DFT results

compound & symmetry & method & conduction-band density of states effective mass [m_0] & effective electron mass m_n* in the direction of lowest mass [m_0] & heaviest principal electron mass [m_0] & interband spacing to the next-higher band at the electron band edge [eV] & valence-band DOS effective mass [m_0] & smallest principal effective mass of holes [m_0] \\
\hline
MgZn2TeO6 & R3 & r2SCAN & 0.32 & 0.32 & 0.33 & 3.86 & 6.94 & 3.51 \\
CsK2Au3Bi2 & R-3m & r²SCAN+rVV10 & 0.24 & 0.16 & 0.66 & 0.88 & 2.09 & 0.21 \\